Calculated properties

BiTeI on BiTeCl; r2SCAN+rVV10 with HSE06 band edges (remark: this method failed a lab check: barrier for holes); hole barrier from the lower sheet into the upper -0.884 eV
monoclinic Ti2V2C3 (C2/m), Vac(Ti)^0 center, Ti-rich conditions; DFT-r2SCAN (remark: ends as V on Ti's site beside a vacancy of V); change of net moment 0.0 μB
tetragonal WNiIr2 (I4/mmm); DFT-r2SCAN; field gradient Vzz (Ir) 3.51 ×10²¹ V/m²; field gradient's asymmetry (Ir) 0.00; quadrupole coupling size (Ir) 69.2 MHz; highest NQR line (Ir) 34.6 MHz
Nb(110) coating on LiAlO2(100); r2SCAN+rVV10; spacing 2.03 Å
Zr3Au2Al (Fd-3m); DFT-r2SCAN; quadrupole coupling size (Au) 176 MHz; highest NQR line (Au) 87.8 MHz
trigonal LaScTeO6 (P-31c), negative charge carriers (e⁻); HSE06+SOC; Seebeck coefficient at 900 K (doping 1e+18 per cm³) -738 μV/K; Seebeck coefficient at 900 K (doping 1e+19 per cm³) -540 μV/K; Seebeck coefficient at 900 K (doping 1e+20 per cm³) -346 μV/K; Seebeck coefficient at 900 K (doping 1e+21 per cm³) -172 μV/K
Gd2S3-type yttrium sesquioxide (Pnma), Hf(Y) center, 4c site (0.26, 0.25, 0.95), most favorable growth conditions for this defect; r2SCAN with HSE06 band edges (remark: further charges may be stable); formation energy with Fermi level in mid gap -1.47 eV
tetragonal HfO2(101) deposited on Bi2Te2S(0001); r2SCAN+rVV10 with HSE06 band edges (remark: this method missed its lab check); conduction offset (film less substrate) 3.55 eV
Bi2MnTiO6 (Pm); r2SCAN+SOC; orbital moments (spins along [0.35 0 1], Mn) 0.000 μB; orbital moments (spins along [4 0 −1], Mn) 0.003 μB
monoclinic MnOF2 (P2_1/c); r2SCAN+U; hole mass (at 13° from a) 6.2 m_e; hole mass (along b) 14 m_e; hole mass (at 13° from the normal to the ab plane) 19 m_e
rhombohedral CsLi6IrO6 (R-3m), 193Ir Mössbauer spectroscopy; DFT-r2SCAN; isomer shift against Ir metal (Ir) -0.20 mm/s; quadrupole splitting (Ir) 4.33 mm/s; field gradient Vzz (Ir) 28.1 ×10²¹ V/m²; field gradient's asymmetry (Ir) 0.05
diamond cubic elemental silicon (Fd-3m), Sr(Si) center, in the growth environment that most promotes this defect; r2SCAN with HSE06 band edges; formation energy with Fermi level at valence band top (charge 0) 4.58 eV; formation energy with Fermi level at valence band top (charge -1) 5.28 eV; formation energy with Fermi level at valence band top (charge -2) 6.35 eV
orthorhombic PbGa2O4 (Ama2); DFT-r2SCAN; rms displacement at 298 K (O, a) 0.126 Å; rms displacement at 298 K (O, b) 0.115 Å; rms displacement at 298 K (O, c) 0.091 Å
tetragonal Y4Mg3Fe (P4/mmm); DFT-r2SCAN; plasma frequency 2.38 eV; rms Fermi velocity 2.49 ×10⁵ m/s; resistivity times mean free path 24.4 ×10⁻¹⁶ Ω m²; lowest plasma frequency 1.58 eV; highest plasma frequency 2.69 eV
orthorhombic LuPt (Pnma); DFT-r2SCAN; field gradient Vzz (Pt) 16.3 ×10²¹ V/m²; field gradient's asymmetry (Pt) 0.90
pyrochlore Sc2Si2O7 (Fd-3m), neutral Si vacancy, Si-rich; DFT-r2SCAN; defect formation energy 13.89 eV